Calculated properties

We ran GGA-PBEsol on Sc5PS4 in Immm and found that its elastic Debye temperature is 524.0 K. We ran TASK on the (11-20) surface plane of SrLaZn2Si2 in P-3m1 (10.5 Å thick film) and found that its density of states within about 0.2 eV of the Fermi level is 0.424 states/eV per atom. When Sb on the P site (Sb_{P}) in filled skutterudite YRu4P12 (on 1 of 24 sublattice sites) is calculated with GGA-PBEsol, the substitution energy is 1.38 eV. We ran r²SCAN on a neutral N interstitial defect (N_{i}) in Mg14AgIn in P4/mmm (32-site supercell) and found that its largest shift of a host atom is 0.128 Å. When K4InBr2Cl3 in C2/m is calculated with r²SCAN (remark: doubtful), the electron effective mass is 0.67 m_e. We ran HSE06+D3 on a 2D sheet of RhSeI in P21/m (2-layer-thick film) and found that its ionization potential is 5.73 eV. We ran HSE06+D3(BJ) on Sb on the Te site (Sb_{Te}) in InGaSTe in P-6m2 (on 1 of 8 sublattice sites) (remark: doubtful) and found that its net spin moment of the cell is 0.000 μB and its largest spin moment on one atom is 0.000 μB. We ran r²SCAN on Cu on the Mg site (Cu_{Mg}) in MgIn8 in I4/mmm (on 1 of 4 sublattice sites) and found that its lattice constant a is 9.508 Å, its lattice constant c is 5.024 Å, its mean distance from the doped site to its 12 nearest neighbours is 3.194 Å and its change in volume per atom is -1.151 %. When a 2D sheet of scandium(III) selenide in R-3m (3-layer-thick film) is calculated with HSE06+D3, the ionization potential is 6.93 eV. We ran r²SCAN on the (1 0 0) surface plane of Pd4Sn in Fdd2 (4.8 Å thick film) (remark: doubtful: the cells may differ in a second way, such as a distortion that only some of them made, so their differences needn't come from the stated change) and found that its density of states within about 0.2 eV of the Fermi level is 0.641 states/eV per atom. When Br substituting for O in Sr4IrO6 in R-3c (1 in 24) is calculated with DFT-LDA, the net spin moment of the cell is 3 μB and the largest spin moment on one atom is 0.546 μB. We ran AM05 on As on the Si site (As_{Si}) (6-fold site) in Pt2Si3 in P63/mmc (on 1 of 24 sublattice sites) (remark: doubtful: it includes the strain energy of another functional's geometry) and found that its substitution energy is 0.66 eV.